First-principles data

hydroxylated (0001) slab of wurtzite ZnO (bridging OH: 5.6 nm⁻²), F atom (bonded to Cl; accepting an H bond from O) of intact adsorbed ClF3, surface coverage 0.92 nm⁻² by r²SCAN on r²SCAN+rVV10 geometries (remark: the slab has an unscreened polarization field; partly dissociated, with a bond stretched by over 18%; at best metastable, as a reacted form is lower; a bond of the surface opens; less sure, as electrons probably drifted into a level that the hole pulls down) => net Bader charge of the core-ionized fluorine atom, core-hole charge included 0.03 e, number of electrons gained by the adsorbate on core-hole formation from Bader analysis, which overestimates the charge transfer 0.38
amorphous Al2O3 between W(110) electrodes with 6.2 more O per nm², added F atom (bonded to 1 Al at 1.81 Å and 1 W at 2.06 Å with an angle of 126°; 1.8 Å into the amorphous Al2O3 from the electrode's outer plane) at F on O's site (1.8 Å into the amorphous Al2O3 from the electrode's outer plane) in a stack by r2SCAN (remark: one small model of the interface; the stack has a lower, rebuilt form; includes a wider rearrangement of the stack; atoms move off their sites) => F Bader charge (ground state) -0.86 e, screening charge (electrons gained) on the core-hole atom in bands within roughly 1 eV of EF -0.02
am-HfO2 with a surface OH concentration of 6.7 per nm², F atom (bonded to S; F-S 1.66 Å) of intact adsorbed SF4, surface coverage 0.84 nm⁻² by r²SCAN on r²SCAN+rVV10 geometries (remark: one small patch, and a learned potential made the glass) => F Bader charge (ground state) -0.66 e, net Bader charge of the core-ionized fluorine atom, core-hole charge included 0.03 e, number of electrons gained by the adsorbate on core-hole formation from Bader analysis, which overestimates the charge transfer 0.23
amorphous Si2N2O terminated with 1.7 NH2, 3.4 OH and 3.4 NH per nm², F atom (in C2HF3O2; bonded to C; one of 3 alike) of reacted CF3COOH (inserted into a surface Si-N bond), surface coverage 0.85 nm⁻² by r²SCAN on r²SCAN+rVV10 geometries (remark: one small patch, and a learned potential made the glass; the surface is metastable, as it has a lower form; other products may be lower) => F Bader charge (ground state) -0.66 e, net Bader charge of the core-ionized fluorine atom, core-hole charge included 0.07 e, number of electrons gained by the adsorbate on core-hole formation from Bader analysis, which overestimates the charge transfer 0.18, spread of the F 1s initial-state shifts across like atoms (highest minus lowest) 0.09 eV
additional F atom in a-W36Si14N50, in one cell, at the highest saddle of the easiest endless path, with nearby atoms W 2.11, N 2.20, N 2.25, W 2.29, N 2.30, W 2.48 Å away by r2SCAN (remark: a learned potential made the glass) => QTAIM charge on F -0.76 e, rough estimate of the partial volume of fluorine 5.5 Å^3, maximum host-atom displacement (N atom) 0.54 Å
bare anatase TiO2(101), F atom (bonded to Xe, and to Ti of the surface) of intact adsorbed XeF2, coverage 0.86 per nm² by r²SCAN on r²SCAN+rVV10 geometries (remark: at best metastable, as a reacted form is lower; less sure, as electrons probably drifted into a level that the hole pulls down) => net Bader charge of the core-ionized fluorine atom, core-hole charge included -0.01 e, number of electrons gained by the adsorbate on core-hole formation from Bader analysis, which overestimates the charge transfer 0.16
bare Rh(111), F atom (in F5W; bonded to W; F-W 1.89 Å) of the adsorbed product of the step WF6 → WF5* + F*, coverage 1.01 per nm² by r²SCAN on r²SCAN+rVV10 geometries (remark: the product may have lower forms; a charge-transfer final state, so the main line may lie higher) => net Bader charge of the core-ionized fluorine atom, core-hole charge included 0.02 e, number of electrons gained by the adsorbate on core-hole formation from Bader analysis, which overestimates the charge transfer 0.83
bare Cu(100) surface, F atom (in F3S, which has no bond to the surface; bonded to S; one of 3 alike) of reacted SF6 (split into F3S (with no bond to the surface) and 3 × F (on Cu)), surface coverage 0.99 nm⁻² by r²SCAN on r²SCAN+rVV10 geometries (remark: other products may be lower) => F Bader charge (ground state) -0.66 e, spread of the F 1s initial-state shifts across like atoms (highest minus lowest) 0.24 eV
ZrSiO4 in I41/amd, F on O's site next to interstitial H, charge 0, atom: F with 1 Si at 2.12 Å, 2 Zr at 2.19 to 2.25 Å and 7 O at 2.37 to 2.74 Å, part of the defect by r2SCAN => net Bader charge on F in the ground state -0.81 e
an extra F atom in amorphous W4N, in one cell, at the highest saddle of the easiest endless path, with nearby atoms W 2.05, W 2.07, W 2.50 Å away by r2SCAN (remark: a learned potential made the glass) => QTAIM charge on F -0.81 e, rough estimate of the partial volume of fluorine 14.1 Å^3, maximum host-atom displacement (W atom) 0.92 Å
bare bixbyite In2O3(111), F atom (bonded to 2 In of the surface; F-surface In 2.20 to 2.24 Å; one of 2 alike) of reacted NF3 (split into NO (with O from the slab, on O) and 3 × F (on In)), coverage 0.56 per nm² by r²SCAN on r²SCAN+rVV10 geometries (remark: other products may be lower) => F Bader charge (ground state) -0.78 e, net Bader charge of the core-ionized fluorine atom, core-hole charge included -0.03 e, number of electrons gained by the adsorbate on core-hole formation from Bader analysis, which overestimates the charge transfer 0.24, spread of the F 1s initial-state shifts across like atoms (highest minus lowest) 0.25 eV
bare, unpassivated amorphous Al2O3, F atom (bonded to W; one of 4 alike) of intact adsorbed WF6, surface coverage 0.90 nm⁻² by r²SCAN on r²SCAN+rVV10 geometries (remark: one small patch, and a learned potential made the glass; partly dissociated, with a bond stretched by over 18%; at best metastable, as a reacted form is lower) => F Bader charge (ground state) -0.58 e, spread of the F 1s initial-state shifts across like atoms (highest minus lowest) 0.73 eV